First-principles data

1. Hf4CuGa (101) [P4/mcc], 6.1 Å slab: DFT (PBEsol) work function 3.81 eV
2. GaAlB2As4 [Amm2], In substituting for Al, 1 in 4: DFT (PBEsol) substitution energy 1.01 eV
3. Ti5Ge3 [P63/mcm], iron at the titanium position (8-fold site), 1 out of 20: HSE06 hybrid DFT density of states within about 0.4 eV of the Fermi level 0.399 states/eV per atom, spin polarisation near the Fermi level -5.04 %, largest spin moment on one atom 3.123 μB
4. Al3PAs2 (100) [I-4m2], 4.0 Å slab: r2SCAN meta-GGA computed smallest direct gap 2.499 eV
5. WCr (110) [Pm-3m], 6.4 Å slab: HSE12 computed band gap 0.00 eV
6. Ti2NbAl5 [I4/mmm], gallium at the aluminum position (next to 8 Al and 4 Nb), 1 out of 25: r2SCAN meta-GGA lattice constant a 3.932 Å, lattice constant c 16.42 Å, mean distance from the doped site to its 12 nearest neighbours 2.842 Å, change in volume per atom -0.027 %
7. Y2PtSi, (001) film, about 7 Å thick (on the ordered crystal's own axes), with Lu for the outermost Y: DFT (PBEsol) work function 2.90 eV
8. LaRhGa [P4/nmm], neutral hydrogen interstitial defect, 24-atom cell, μi = μi(pure element): PET-OMAD-S (machine-learned potential) formation energy -0.84 eV
9. Ru3Ir2Cu2Al3 [P-1], neutral ruthenium vacancy (8-fold site), 30-atom cell, μi = μi(pure element): r2SCAN meta-GGA formation energy 0.91 eV
10. Zr3NiCu2Al3 [P-62m], (10-10) surface, 5.6 Å film: DFT (PBEsol) work function 3.46 eV
11. Nb5IrRh4 (110) [P4/mmm], 4.0 Å slab: r2SCAN meta-GGA mean distance to the nearest neighbour 2.612 Å, distance between the film's outermost nuclei 2.428 Å, shortest distance between two atoms 2.578 Å
12. Nb2PdSi2 [P4/mbm]: PET-MAD-S 1.6 (machine-learned potential) (remark: without LO-TO splitting) highest zone-center phonon 525 cm-1
13. Y3Ge2 [P4/mbm], (100) surface, 7.5 Å film: HISS computed band gap 0.00 eV
14. LaNi2SbN (100) [Cmcm], 3.8 Å slab: r2SCAN meta-GGA density of states within about 0.2 eV of the Fermi level 0.539 states/eV per atom
15. CuZn2Al [I4/mmm]: HSE06 hybrid DFT (remark: doubtful: it includes the strain energy of another functional's geometry) formation energy -0.01 eV/atom
16. Hf2Rh [Fd-3m], tantalum at the hafnium position (6-fold site), 1 out of 16: DFT (PBEsol) substitution energy 0.55 eV
17. Nb2W2S7Te [P1], neutral niobium vacancy (4-fold site), 24-atom cell, μi = μi(pure element): HSE06+D3(BJ) (remark: doubtful: it includes the strain energy of another functional's geometry) formation energy 5.21 eV
18. Sc2ZrAl5 [I4/mmm]: r2SCAN meta-GGA lattice constant a 4.104 Å, lattice constant c 17.19 Å
19. MgNiIn5 [P4/mmm], neutral magnesium vacancy, 28-atom cell, μi = μi(pure element): HSE06 hybrid DFT (remark: doubtful: it includes the strain energy of another functional's geometry) formation energy 0.11 eV
20. Fe5Ni7 (100) [C2/m], 15.8 Å slab: HSE06 hybrid DFT computed band gap 0.00 eV
21. UPtGa [P-62m]: SOGGA density of states within about 0.4 eV of the Fermi level 1.739 states/eV per atom, spin polarisation near the Fermi level 65.89 %, largest spin moment on one atom 1.854 μB
22. Sc3Ru2Cu (110) [P4/mmm], 9.1 Å slab: HSE06 hybrid DFT computed band gap 0.00 eV
23. SnGe3Se2Te2 [Cm]: WC computed band gap 0.28 eV
24. Hf3Si2 [P4/mbm]: DFT (PBEsol) density of states within about 0.4 eV of the Fermi level 0.656 states/eV per atom